Calculated properties

1. orthorhombic Ba2SiO4 (Pnma), substitutional selenium impurity at the silicon site (SeSi), 1 in 4: r2SCAN lattice parameter along the a axis 7.467 Å, lattice parameter b 5.952 Å, length of lattice vector c 10.34 Å, average distance from the dopant site to its 4 nearest neighbors 1.844 Å, ΔV_atom/V_atom 2.447 %
2. triclinic MnCl2Br2 (P-1): rVV10 lattice parameter along the a axis 5.955 Å, lattice parameter b 6.879 Å, length of lattice vector c 6.879 Å
3. trigonal PtNiCuAl3 (P3m1): r2SCAN lattice parameter along the a axis 4.191 Å, length of lattice vector c 5.143 Å
4. monoclinic La2Pt2Ge3 (P21/m), substitutional potassium impurity at the lanthanum site (KLa) (9-fold site), 1 in 8: r2SCAN lattice parameter along the a axis 4.451 Å, lattice parameter b 7.137 Å, length of lattice vector c 9.611 Å, average distance from the dopant site to its 9 nearest neighbors 3.318 Å, ΔV_atom/V_atom 0.666 %
5. C15 NbCr2 (Fd-3m), Si substituting for Cr, 1 in 16: r2SCAN lattice parameter along the a axis 6.910 Å, average distance from the dopant site to its 6 nearest neighbors 2.482 Å, ΔV_atom/V_atom -0.153 %
6. hexagonal RbAuTe (P63/mmc), substitutional iodine impurity at the tellurium site (ITe), 1 in 8: r2SCAN lattice parameter along the a axis 4.828 Å, length of lattice vector c 10.32 Å, average distance from the dopant site to its 3 nearest neighbors 3.251 Å, ΔV_atom/V_atom 2.495 %
7. tungsten diarsenide (WAs₂) (C2/m, #12), Br dopant on an As site (6-fold site), Br doping level: 12.5%: r2SCAN lattice parameter along the a axis 9.316 Å, lattice parameter b 3.489 Å, length of lattice vector c 7.503 Å, average distance from the dopant site to its 6 nearest neighbors 2.791 Å, ΔV_atom/V_atom 4.620 %
8. tetragonal BaFeSi3 (I4mm): r2SCAN lattice parameter along the a axis 4.282 Å, length of lattice vector c 10.04 Å